Within r2SCAN, the (001) facet of tetragonal ordered Mg0.2Hg0.4Cd0.4Te (I-4m2) is found to have a surface energy of 0.13 J m⁻².
Within r2SCAN+rVV10, the (113) facet of tetragonal KCd2Sb2 (P4/nmm) is found to have a surface energy of 0.52 J m⁻².
The (010) facet of triclinic BiCu8Ga7O16 (P1) was studied in r2SCAN (remark: may be polar), where its surface energy equals 0.81 J m⁻².
Within r2SCAN, the (221) facet of L12 TiPd3 is found to have a surface energy of 1.95 J m⁻².
The (201) facet of olivine Er2ZnS4 was studied in r2SCAN+rVV10, where its surface energy equals 0.90 J m⁻².
The (10-11) facet of hexagonal RbGe3NbO9 (P-6c2) was studied in r2SCAN (remark: may be polar), where its surface energy equals 1.11 J m⁻².
The (111) facet of tetragonal Zr5Al3 (I4/mcm) was studied in r2SCAN, where its surface energy equals 1.82 J m⁻².
The (321) facet of tetragonal Zr2Al (I4/mcm) was studied in r2SCAN, where its surface energy equals 1.88 J m⁻².
Within r2SCAN, the (112) facet of triclinic ordered ZnGe0.9375Si0.0625As0.5P1.5 (P1) is found to have a surface energy of 0.84 J m⁻².
The (131) surface of Hf2ZrC2 (C2/m) was studied in r2SCAN, where its surface energy equals 1.99 J m⁻².
In experiments on Ga (Cmce), the mean surface energy is 0.767 J/m² (283 to 293 K). Within r2SCAN, the (001) facet of Ga-I is found to have a surface energy of 0.76 J m⁻².
The (0001) facet of rhombohedral CuGeAsSe (R3m) was studied in RPBE, where its surface energy equals 0.17 J m⁻².
Within r2SCAN, the (21-31) facet of trigonal Sr3Ga3SbSi2O14 (P321) (remark: may be polar) is found to have a surface energy of 1.35 J m⁻².
Within r2SCAN, the (21-34) surface of K2BrCl (R-3m) is found to have a surface energy of 0.22 J m⁻².
Within r2SCAN, the (1-11) facet of triclinic CoNi7Si8 (P-1) (non-spin-polarized) is found to have a surface energy of 1.91 J m⁻².
The (010) facet of monoclinic SnC6P2H18Cl4 (P21/c) was studied in r2SCAN+rVV10, where its surface energy equals 0.16 J m⁻².
The (110) facet of cubic Zr3Zn3N (Fd-3m) was studied in r2SCAN+rVV10, where its surface energy equals 2.18 J m⁻².
The (130) facet of orthorhombic V3AsO (Cmcm) was studied in r2SCAN, where its surface energy equals 0.88 J m⁻².
The (110) surface of BaRh4As12 (Im-3) was studied in r2SCAN+rVV10, where its surface energy equals 1.07 J m⁻².
Within r2SCAN, the (112) surface of Sr2BeP2 (Cmc21) is found to have a surface energy of 0.75 J m⁻².
Within r2SCAN, the (01-15) facet of rhombohedral ordered Hf0.25Zr0.75N (R-3m) is found to have a surface energy of 1.95 J m⁻².
Within r2SCAN, the (10-12) facet of AlB2-type HfB2 (P6/mmm) is found to have a surface energy of 3.66 J m⁻².
Within r2SCAN, the (101) facet of tetragonal LiPN2 (I-42d) (remark: may be polar) is found to have a surface energy of 2.41 J m⁻².
The (010) surface of Sr2SnO4 (Cmce) was studied in r2SCAN, where its surface energy equals 0.81 J m⁻².